DFT results

crystal & space group & functional & result & measured \\
\hline
ordered Hf$_{0.4}$Zr$_{0.6}$Ge & R-3m & r2SCAN & density 8.16 g/cc; formation energy ΔE$_{cp}$ relative to the most competing phases 26 meV atom⁻¹; cohesive energy (E$_{coh}$) 5.70 eV per atom; N(E$_F$) 0.20 per eV per atom & - \\
Na$_3$C$_4$H & Pmma & r2SCAN+rVV10 & density 1.52 g/cc; formation energy ΔE$_{cp}$ relative to the most competing phases 109 meV atom⁻¹; cohesive energy (E$_{coh}$) 4.54 eV per atom & - \\
SrZrSb & P4/nmm & r2SCAN+rVV10 & density 5.72 g/cc; formation energy ΔE$_{cp}$ relative to the most competing phases 87 meV atom⁻¹; cohesive energy (E$_{coh}$) 4.45 eV per atom; N(E$_F$) 0.33 per eV per atom & - \\
ZnAl & R-3m & r2SCAN & density 5.02 g/cc; cohesive energy (E$_{coh}$) 2.50 eV per atom; N(E$_F$) 0.285 per eV per atom & - \\
NiCuAl2 & Fm-3m & r2SCAN & density 5.97 g/cc; formation energy ΔE$_{cp}$ relative to the most competing phases 24 meV atom⁻¹; cohesive energy (E$_{coh}$) 4.40 eV per atom; N(E$_F$) 0.22 per eV per atom & - \\
La2Ru2Sn & C2/c & r2SCAN & density 8.37 g/cc; formation energy ΔE$_{cp}$ relative to the most competing phases 34 meV atom⁻¹; cohesive energy (E$_{coh}$) 5.22 eV per atom; N(E$_F$) 0.34 per eV per atom & - \\
silver metagermanate & Cmc2$_1$ & r2SCAN & density 6.36 g/cc; formation energy ΔE$_{cp}$ relative to the most competing phases 55 meV atom⁻¹; cohesive energy (E$_{coh}$) 3.96 eV per atom & - \\
AgGa15O16F16 & P2 & r2SCAN+rVV10 & density 5.55 g/cc; formation energy ΔE$_{cp}$ relative to the most competing phases 30 meV atom⁻¹; cohesive energy (E$_{coh}$) 4.59 eV per atom & - \\
PtGe$_2$Se$_6$ & C2/m & r2SCAN+D4 & density 6.56 g/cc; formation energy ΔE$_{cp}$ relative to the most competing phases 43 meV atom⁻¹ & - \\
YPd$_5$Hg$_4$ & I4/mmm & r2SCAN & density 12.32 g/cc; cohesive energy (E$_{coh}$) 3.05 eV per atom; N(E$_F$) 0.43 per eV per atom & - \\
Co3AuGa2 & Pmma & r2SCAN & density 10.79 g/cc; formation energy ΔE$_{cp}$ relative to the most competing phases 134 meV atom⁻¹; cohesive energy (E$_{coh}$) 3.88 eV per atom; N(E$_F$) 0.54 per eV per atom & - \\
HfTaN2 & P63/mmc & r2SCAN & density 14.56 g/cc; formation energy ΔE$_{cp}$ relative to the most competing phases 171 meV atom⁻¹; cohesive energy (E$_{coh}$) 7.44 eV per atom; N(E$_F$) 0.45 per eV per atom & - \\
dhcp La & P63/mmc & r2SCAN+rVV10 & density 6.40 g/cc; formation energy ΔE$_{cp}$ relative to the most competing phases 0 meV atom⁻¹; cohesive energy (E$_{coh}$) 4.23 eV per atom & density = 6.145 g/cm³ (hexagonal, 293 K), cohesive energy = 4.47 eV per atom (hexagonal) \\
Y$_3$As$_2$O & P4/nmm & r2SCAN & density 5.52 g/cc; formation energy ΔE$_{cp}$ relative to the most competing phases 100 meV atom⁻¹; cohesive energy (E$_{coh}$) 5.68 eV per atom; N(E$_F$) 0.22 per eV per atom & - \\
ScRh$_5$Al$_7$ & Imm2 & PBEsol & density 6.33 g/cc; formation energy ΔE$_{cp}$ relative to the most competing phases 219 meV atom⁻¹; N(E$_F$) 0.48 per eV per atom & - \\
Sr$_7$Ag$_{24}$CuF$_{48}$ & Cmm2 & r2SCAN & density 5.17 g/cc; formation energy ΔE$_{cp}$ relative to the most competing phases 67 meV atom⁻¹; cohesive energy (E$_{coh}$) 3.58 eV per atom & - \\
Ac3BiSe3 & R3c & r2SCAN & density 8.37 g/cc; formation energy ΔE$_{cp}$ relative to the most competing phases 29 meV atom⁻¹; cohesive energy (E$_{coh}$) 4.96 eV per atom & - \\
Ga$_{15}$PbSnSb$_{15}$ & Cm & HSEsol & density 5.81 g/cc; formation energy ΔE$_{cp}$ relative to the most competing phases 36 meV atom⁻¹ & - \\
ordered AgIn$_{0.5}$Al$_{0.5}$O$_2$ & P-3m1 & r2SCAN & density 6.82 g/cc; formation energy ΔE$_{cp}$ relative to the most competing phases 96 meV atom⁻¹; cohesive energy (E$_{coh}$) 4.50 eV per atom & - \\
BaRe2P2 & I4/mmm & r2SCAN & density 9.28 g/cc; formation energy ΔE$_{cp}$ relative to the most competing phases 48 meV atom⁻¹; cohesive energy (E$_{coh}$) 5.41 eV per atom; N(E$_F$) 0.62 per eV per atom & - \\
Ba$_3$Ge$_4$Te & R3c & r2SCAN+rVV10 & density 4.98 g/cc; formation energy ΔE$_{cp}$ relative to the most competing phases 86 meV atom⁻¹; cohesive energy (E$_{coh}$) 4.10 eV per atom & - \\
LiBaLaMoO$_6$ & R3 & r2SCAN & density 6.11 g/cc; formation energy ΔE$_{cp}$ relative to the most competing phases 32 meV atom⁻¹; cohesive energy (E$_{coh}$) 5.88 eV per atom & - \\
Ca$_7$La$_5$Os$_4$O$_{24}$ & P1 & r2SCAN & density 6.54 g/cc; cohesive energy (E$_{coh}$) 6.13 eV per atom & - \\
PbSb$_2$(AsPO$_7$)$_2$(PO$_4$)$_2$ & R-3 & r2SCAN+rVV10 & density 4.27 g/cc & - \\